Calculated properties

Calculations on CdPbSeTe (#123) with GGA-PBEsol yield an atomic volume of 27.9 Å^3/atom.
Calculations on Sc3Au2Cu (P-3m1) with r²SCAN yield a density of states N(E) averaged over approximately E<sub>F</sub> ± 0.4 eV of 0.694 states/eV per atom, a G<sub>H</sub> of 41.02 GPa, a VRH Young's modulus of 109.3 GPa, an elastic tensor component C<sub>11</sub> of 172.8 GPa, an elastic tensor component C<sub>12</sub> of 83.31 GPa and an elastic tensor component C<sub>13</sub> of 74.46 GPa.
With GGA-PBEsol, we obtain for NbSe (P-6m2) an atomic volume of 17.3 Å^3/atom.
Calculations on GeO<sub>2</sub>Sr<sub>2</sub>Te<sub>2</sub> (#12) (at 3 GPa) with r²SCAN yield an electron effective mass m* of 1.54 m_e.